Computed values

## beryllium diphosphide [C2/c]
DFT-HSE06 results
remark: doubtful: it includes the strain energy of another functional's geometry
energy of formation: -0.40 eV/atom

## Ba5S6Sn [C2/m]
DFT (LDA) results
remark: doubtful: it includes the strain energy of another functional's geometry
energy of formation: -2.06 eV/atom

## Pd3Pt2Zn2 [C2/m]
DFT-HSE06 results
remark: doubtful: it includes the strain energy of another functional's geometry
energy of formation: -0.45 eV/atom

## MgO2Zn [P4/nmm]
mBEEF results
remark: doubtful: it includes the strain energy of another functional's geometry
energy of formation: -2.22 eV/atom

## AlInMgTe4 [Ama2]
AM05 results
remark: doubtful: it includes the strain energy of another functional's geometry
energy of formation: -0.44 eV/atom

## CrN5Ti2Zr2 [I4mm]
DFT-r2SCAN results
remark: not the ground state
energy of formation: -1.65 eV/atom

## In7Sn5 [Pmm2]
DFT-HSE06 results
energy of formation: 0.07 eV/atom

## lead(IV) sulfide [Pa-3]
DFT-HSE06 results
energy of formation: -0.32 eV/atom

## scandium(III) telluride [P21/m]
DFT-r2SCAN results
energy of formation: -1.44 eV/atom

## Mo2NbS5Se [Cm]
rev-vdW-DF2 results
energy of formation: -1.04 eV/atom

## Bi2InTe4 [R-3m], freestanding sheet, layer count 1
DFT (LDA) results
remark: doubtful: it includes the strain energy of another functional's geometry
energy of formation: -0.16 eV/atom

## Pd3AsSe [C2/m]
DFT (LDA) results
remark: doubtful: it includes the strain energy of another functional's geometry
energy of formation: -0.24 eV/atom

## AgCs3F4 [Immm]
DFT-r2SCAN results
energy of formation: -2.42 eV/atom

## AuInLaZn2 [I-4m2]
DFT-HSE06 results
remark: doubtful: it includes the strain energy of another functional's geometry
energy of formation: -0.50 eV/atom

## F3Ir2O2 [C2/c]
SevenNet-0 (machine-learned potential) results
energy of formation: -1.11 eV/atom

## Ba5Mg [C2/m]
MACE-MPA-0 (machine-learned potential) results
energy of formation: 0.01 eV/atom